Computed values

luzonite Ga0.75Al0.25As (P-43m, no. 215), substitutional Ti impurity at the Ga site, an ordered alloy by HSE06 (remark: this method missed its lab check) → highest thermodynamically stable charge state 1 e, minimum stable charge state -1 e
β-Si3N4(10-10) with 4.5 NH2/nm² and 4.5 NH/nm², band of the antisymmetric C-H stretch of CH3 bonded to Si (6 modes per cell) at the reacting site after the step N-H* + SiMe3(NMe2) → N-SiMe3* + HNMe2, 1.3 nm² cell by HSE06-D3(BJ) (remark: the product may have lower forms) → average length of the bonds undergoing the stretching vibration 1.093 Å
Si3H8* on Ni/Si-terminated NiSi(111) bearing 1.9 pre-adsorbed N,N′-dimethylacetamidinate (Me-amd) ligands per nm², 1.54 nm² cell, Me-amd: N,N'-dimethylacetamidinate by rev-vdW-DF2 (remark: the search may have missed a lower arrangement of the layer; a rough estimate, and no saddle) → energy barrier for the molecule to penetrate the adlayer, relative to the gas phase 0.27 eV
non-crystalline In-Zn oxide of metal composition In:Zn = 2:1, O atom (neighbours Zn at 1.90 Å (which has 4 O), Zn at 2.08 Å (4 O), In at 2.17 Å (5 O), In at 2.47 Å (5 O); 2.8 Å from the defect) at interstitial H (charge -1; as H on metal; nearest metals In at 1.9 Å, In at 2.0 Å, Zn at 2.9 Å, In at 3.1 Å and In at 3.1 Å) by r2SCAN (remark: such values missed their lab check; a learned potential made the glass; usually not the lowest form at this charge) → NQCC C_Q for ¹⁷O 2.63 MHz, η (EFG) 0.47
bare Ir(111), ordered monolayer of the alcohol C10H5F17O (R-OH → RO* + ½ H2, R = 1H,1H,2H,2H-perfluorodecyl), 2.62 molecules per nm², 1 per cell by optB88-vdW on rev-vdW-DF2 geometries (remark: this kind of calculation missed its lab check; such changes were mostly too negative; noisy by about 0.05 eV) → ΔWF upon coating -0.28 eV
InAs (indium arsenide) (F-43m, no. 216), under a constant hydrostatic pressure of 4 GPa, in shear on (111) along [11-2], other stresses relaxed, stress and strain counted from the hydrostatic state by r2SCAN → τ_true at shear strain γ = 1.4% 0.31 GPa, τ_true at shear strain γ = 3.5% 0.71 GPa, τ_true at shear strain γ = 7% 1.32 GPa, τ_true at shear strain γ = 10.5% 1.82 GPa, τ_true at shear strain γ = 14% 2.21 GPa, τ_true at shear strain γ = 17.5% 2.52 GPa
Al2O3 on Si(001), O atom (bonded to 2 Si at 1.74 to 1.75 Å and 1 Al at 2.05 Å; 3.2 Å from the defect's centre; 0.1 Å into the amorphous Al2O3 from the interface) at an O vacancy (charge +2; 2.8 Å into the amorphous Al2O3 from the interface) in a stack by HSE06 ΔSCF (remark: atoms' shifts narrowly missed their lab check; one small model of the interface; includes a wider rearrangement of the stack; not converged with the cell's size) → ΔBE (O 1s, same atom, with defect minus without) 1.52 eV
OsAl (Pm-3m), Rh migration by the vacancy mechanism, on Os's site, paired with a vacancy of Os by PBEsol on r²SCAN geometries (remark: not checked against measurements; activation energies built on it missed their lab check) → Em (3D) 3.10 eV, E_saddle,max (solute hops) − E_min (solute–vacancy pair) 2.57 eV
non-crystalline Ga-Zn oxide of metal composition Ga:Zn = 2:1, O atom (bonded to 2 Ga and 1 Zn; 2.98 Å from the defect) at an O vacancy holding one H (charge +1; as H on metal; the missing O was bonded to 3 Ga; nearest metals Ga at 1.6 Å, Ga at 2.2 Å, Ga at 2.7 Å, Zn at 3.2 Å and Ga at 3.5 Å) by HSE06 on r²SCAN geometries (remark: such values missed their lab check; a learned potential made the glass) → NQCC C_Q for ¹⁷O 5.40 MHz
aqueous reaction Si(NH2)2(OH)-NHSiH3 + F⁻ (Si–N cleavage, SiN_x cluster model), 2 further explicit waters, etchant at 1 mol/L, associative path by LC-ωPBE-D3(BJ)/SMD//B3LYP-D4 (remark: this method missed its lab check; in ωB97M-V/SMD it lies below a neighboring minimum, so is no barrier from that side) → Gibbs free energy change from the isolated reactants to the third transition state (coupled Si-N cleavage and H transfer) at 25 °C 68.1 kJ/mol
Zn2SnO4 (P4122) with H/(H+O) = 1.56% (7.7×10²⁰ cm⁻³), periodic array of neutral dopants, site beside 3 Zn and 1 Sn, at the undoped r2SCAN lattice, site symmetry 1, no spin-orbit coupling by TASK on r²SCAN geometries (remark: not checked against measurements) → penetration of the Fermi level into the rigid conduction band of the undoped host filled with as many electrons 0.888 eV, density of states at the Fermi energy for a rigid-band model of the pristine host with equal electron density 1.6e+21 per eV per cm³
non-crystalline In-Ga oxide of metal composition In:Ga = 1:2, O atom (bonded to 1 In and 3 Ga; 3.22 Å from the defect) at interstitial H (charge -1; as H on metal; nearest metals Ga at 1.6 Å, Ga at 2.0 Å, Ga at 2.9 Å, Ga at 3.0 Å and In at 3.1 Å) by LAK on r²SCAN geometries (remark: such values missed their lab check; a learned potential made the glass; usually not the lowest form at this charge; the sign means little, as η is near 1) → NQCC C_Q for ¹⁷O 3.02 MHz
4H-SiC (P63mc), O on C's site next to interstitial H, on the quasi-cubic site of C, net spin 1 μB at charge 0 and 0 μB at charge -1, in a metastable form at charge 0 by DD-r²SCAN (remark: one vibration describes it poorly; from an extrapolated curve; such values missed their lab check) → Huang-Rhys parameter for charge state -1, from the relaxed geometry of charge state 0 19
clean α-quartz SiO2(0001) with siloxane-bridge termination, etch step (*O)3SiF + HF(g) + HF(g) → (*O)2SiF2 + *OH + HF(g) (HF breaking the Si-O back bond, with a second HF as the proton's relay; once the site has reacted with 1 HF), 1.44 nm² cell by RPBE//r²SCAN+rVV10 (remark: r2SCAN+rVV10 missed its lab check on barriers; a better way to the gas may need less) → ΔE_overall (maximum of later-state minus earlier-state energy, incl. desorption) 0.96 eV
zinc-blende gallium arsenide (F-43m, no. 216), substitutional Os impurity at the Ga site, charge 0, spin 1/2, about C3v symmetry, nucleus: Ga with 4 As at 2.45 to 2.46 Å, 4.09 Å from the atom with the most spin, mean of 3 alike by PBEsol on HSE06 geometries (remark: sensitive to the k-mesh) → Voronoi spin population of the atom 0.036 electrons
Si3H8* → SiH3SiHSiH3* + H* over Si-terminated NiSi2(111) in the presence of 5.2 CH2CHCH2 per nm², 1.15 nm² cell by RPBE//rev-vdW-DF2 (remark: the surface itself rearranges; the layer has a lower arrangement that the search missed; the layer rearranges into a lower form than its reference; the search may have missed a lower arrangement of the layer; the barrier may be too low, as DFT didn't follow the whole path; the reactant is unbound in this method, so this means little) → barrier height from the adsorbed reactant to the transition state 1.92 eV
gas-phase dissociative electron attachment e⁻ + BMe2(SiMe3) → BMe(SiMe3)⁻ + CH3 by CCSD(T)//ωB97X-D3(BJ) (remark: not checked against measurements) → thermochemical threshold Eth(0 K) 3.77 eV
CH2_ad on the molybdenum (110) facet already bearing Cp ligands at a surface density of 2.3 nm⁻², 1.75 nm² cell by RPBE//rev-vdW-DF2 (remark: the same calculation in rev-vdW-DF2 missed its lab check on clean surfaces) → energy of formation from CH4(g) and H2(g) 0.90 eV
ZrSi2 (Cmcm), free-standing 3.96 nm thick (010) film, 26 atomic layers, both faces Si-terminated and cut 2.14 Å above the next Zr layer by RPBE on rescaled r²SCAN geometries (remark: not checked against measurements) → formation energy per atom relative to the bulk compound at 0 K (chemical potential of excess atoms taken from silicon in the diamond structure) 0.093 eV per atom, surface energy per nominal area at 0 K (excess atoms referenced to diamond-cubic Si) 1.74 J m⁻²
reaction TaCp(NH)* → Ta(NH)* + (Cp)* on N-terminated ε-TaN(10-11) by rev-vdW-DF2 (remark: this method puts whole depositions too far uphill) → reaction energy at infinite separation of the adsorbed species 0.83 eV
reaction Rh(EtCp)(CO)2* → Rh(EtCp)(CO)* + CO* on Rh(111) precovered with 7.6 CO per nm², 1.57 nm² cell by harmonic transition-state theory on optB88-vdW//rev-vdW-DF2 (remark: the same calculation in rev-vdW-DF2 missed its lab check on clean surfaces' barriers; any barrier to entering the layer is left out; may be too fast, as any rise to the separated fragments isn't counted) → log10(sr) at 300 °C, with sr the reactive sticking coefficient without blocking by the layer 0.0
hydroxyl-covered (0001) face of alpha-Al2O3 with 15.3 bridged OH groups/nm², band of the O-H stretch of weakly hydrogen-bonded OH bonded to two Al (2 modes per cell) at the reacting site after the step O-H* + HfCl4 → O-HfCl3* + HCl, 1.4 nm² cell by rev-vdW-DF2 (remark: such values missed their lab check in r2SCAN+rVV10; the product may have lower forms) → intensity-weighted band center in the harmonic approximation 3580 cm⁻¹
O on N's site with added H near the interface of Si3N4 on the polar faces of GaN, 6.0 Å into the GaN from interface 2, the N face, (000-1), of GaN against Si3N4 by r2SCAN (remark: one site in one model; not checked against measurements) → reaction energy ΔE of passivation by atom exchange with H2 molecules, for a Fermi level in the middle of the GaN band gap (ΔE < 0 if exothermic) 0.70 eV
Mo3Si (Pm-3n), P trapped at a vacancy of Si, P next to 12 Mo, including the vacancy's formation, P taken from PH3 with release of H2, removed Si referred to the pure element by RPBE on rescaled r²SCAN geometries (remark: not checked against measurements) → energy of solution ΔE_sol (ZPE not included) 0.76 eV, ΔE_sol (with r2SCAN ZPE correction) 0.58 eV